Crystal  Space group  Functional  Reflectivity at 450 nm [%]  Reflectivity at 550 nm [%]  Reflectivity at 633 nm [%]  Reflectivity at 650 nm [%]
Ga₃Ni₄Pt  Pmma  DFT-r2SCAN  47  56  61  62
Ag₈As  I4/mmm  DFT-r2SCAN  66  69  73  73
P₄Sn  P2₁/c  DFT-r2SCAN  44  45  46  46
LaRh₂Si  Cmcm  DFT-r2SCAN  51  51  52  53
Ag₅F₄S  I4/m  DFT-r2SCAN  13  13  11  11
Ga₅Mn₂Ta  I4/mmm  DFT-r2SCAN  52  53  58  58
MgNi6ZnN2  Fm-3m  DFT-r2SCAN  42  33  45  46
Bi₂Ca₂Ga  Cmc2₁  r²SCAN+rVV10  50  48  48  48
RhVO4  Cmmm  DFT-r2SCAN  31  36  39  38
CrPt₂Rh₅  I4/mmm  DFT-r2SCAN  73  75  77  77
B₂BaRh₃  P6/mmm  DFT-r2SCAN  40  47  52  53
AuIn₂Zr  P4/mmm  DFT-r2SCAN  54  54  52  50